{"compound": "tetragonal ordered Cd0.2Zn0.8Te", "space_group": "I-4, No. 82", "method": "a photovoltaic cell's simulation (drift-diffusion, with HSE06's gap and AMSET on r2SCAN's bands)", "η_cell under lamp irradiation [%]": 30.1, "fill factor under lamp illumination [%]": 80, "Isc per watt of incident lamp light [mA/W]": 416, "Voc (lamp illumination) [V]": 0.91}
{"compound": "Cd2BeTe3", "space_group": "Cmc21", "system": "light: lamp, lifetime: 1, gap: HSE06, bands: semilocal", "method": "a photovoltaic cell's simulation (drift-diffusion, with HSE06's gap and AMSET on r2SCAN's bands)", "η_cell under lamp irradiation [%]": 18.7, "Voc (lamp illumination) [V]": 1.05, "Isc per watt of incident lamp light [mA/W]": 224, "fill factor under lamp illumination [%]": 79}
{"compound": "orthorhombic AlCa3As3", "space_group": "Pnma, No. 62", "system": "light: lamp, lifetime: 1, gap: HSE06, bands: semilocal, shift: 0.4", "method": "a photovoltaic cell's simulation (drift-diffusion from r2SCAN and HSE06, with an input set by hand)", "remark": "with an input set by hand", "η_cell under lamp irradiation [%]": 11.2, "Voc (lamp illumination) [V]": 0.68, "Isc per watt of incident lamp light [mA/W]": 239, "fill factor under lamp illumination [%]": 69}
{"compound": "tetragonal ordered In0.375Al0.625As", "space_group": "P-4, No. 81", "system": "light: lamp, lifetime: 1, gap: HSE06, bands: semilocal", "method": "a photovoltaic cell's simulation (drift-diffusion, with HSE06's gap and AMSET on r2SCAN's bands)", "η_cell under lamp irradiation [%]": 30.8, "Voc (lamp illumination) [V]": 0.89, "Isc per watt of incident lamp light [mA/W]": 437, "fill factor under lamp illumination [%]": 80}
{"compound": "monoclinic TaOI2Cl", "space_group": "C2/m, No. 12", "system": "light: lamp, lifetime: 1, gap: HSE06, bands: semilocal", "method": "a photovoltaic cell's simulation (drift-diffusion, with HSE06's gap and AMSET on r2SCAN's bands)", "η_cell under lamp irradiation [%]": 4.7, "Voc (lamp illumination) [V]": 0.96, "Isc per watt of incident lamp light [mA/W]": 68, "fill factor under lamp illumination [%]": 72}
{"compound": "orthorhombic PdMg2O4", "space_group": "Imma, No. 74", "method": "a photovoltaic cell's simulation (drift-diffusion, with HSE06's gap and AMSET on r2SCAN's bands)", "η_cell under lamp irradiation [%]": 0.3, "fill factor under lamp illumination [%]": 73, "Isc per watt of incident lamp light [mA/W]": 4, "Voc (lamp illumination) [V]": 1.16}
{"compound": "wurtzstannite CdCu2GeS4", "system": "light: lamp, lifetime: 1, gap: HSE06, bands: semilocal", "method": "a photovoltaic cell's simulation (drift-diffusion, with HSE06's gap and AMSET on r2SCAN's bands)", "η_cell under lamp irradiation [%]": 27.3, "Voc (lamp illumination) [V]": 0.76, "Isc per watt of incident lamp light [mA/W]": 469, "fill factor under lamp illumination [%]": 77}
{"compound": "orthorhombic BeCd3Te4", "space_group": "Pmn2_1, No. 31", "method": "a photovoltaic cell's simulation (drift-diffusion, with HSE06's gap and AMSET on r2SCAN's bands)", "η_cell under lamp irradiation [%]": 28.4, "fill factor under lamp illumination [%]": 77, "Isc per watt of incident lamp light [mA/W]": 431, "Voc (lamp illumination) [V]": 0.86}
{"compound": "monoclinic In13P11S3", "space_group": "Cc, No. 9", "method": "a photovoltaic cell's simulation (drift-diffusion, with HSE06's gap and AMSET on r2SCAN's bands)", "η_cell under lamp irradiation [%]": 21.5, "fill factor under lamp illumination [%]": 74, "Isc per watt of incident lamp light [mA/W]": 443, "Voc (lamp illumination) [V]": 0.65}
{"compound": "chalcopyrite LiInTe2", "space_group": "I-42d", "system": "light: lamp, lifetime: 1, gap: HSE06, bands: semilocal", "method": "a photovoltaic cell's simulation (drift-diffusion, with HSE06's gap and AMSET on r2SCAN's bands)", "η_cell under lamp irradiation [%]": 16.2, "Voc (lamp illumination) [V]": 1.09, "Isc per watt of incident lamp light [mA/W]": 185, "fill factor under lamp illumination [%]": 81}
{"compound": "PbSn6GeS8", "space_group": "Pm", "method": "a photovoltaic cell's simulation (drift-diffusion, with HSE06's gap and AMSET on r2SCAN's bands)", "η_cell under lamp irradiation [%]": 6.7, "fill factor under lamp illumination [%]": 59, "Isc per watt of incident lamp light [mA/W]": 400, "Voc (lamp illumination) [V]": 0.29}
{"compound": "orthorhombic TaBaO2N", "space_group": "Pmc2_1, No. 26", "system": "light: lamp, lifetime: 1, gap: HSE06, bands: semilocal, shift: -0.6", "method": "a photovoltaic cell's simulation (drift-diffusion from r2SCAN+rVV10 and HSE06, with an input set by hand)", "remark": "with an input set by hand", "η_cell under lamp irradiation [%]": 14.5, "Voc (lamp illumination) [V]": 0.63, "Isc per watt of incident lamp light [mA/W]": 324, "fill factor under lamp illumination [%]": 71}